First-principles data

Task: estimate the DD-PBE0 on HSE06 geometries result for Ti on La's site in hexagonal La2O3 [P-3m1] (charge +2, spin 1/2, about Cs symmetry, nucleus: La with 7 O at 2.35 to 2.83 Å, 4.98 Å from the atom with the most spin, mean of 2 alike) (remark: the isotropic part lacks core polarization).
Answer: A_iso(¹³⁹La) 2.06 MHz and ¹³⁹La dipolar hyperfine term A_dip (A∥ = A_iso + 2A_dip) 0.67 MHz